First-principles data

Sn on Si's site next to Zn on Si's site in diamond cubic Si (Fd-3m) (charge -1, spin 1/2, about C3v symmetry) was studied in r2SCAN on HSE06 geometries, where its total net spin on silicon atoms equals 0.57 electrons, its total net spin on tin atoms equals 0.28 electrons and its total net spin on zinc atoms equals 0.14 electrons.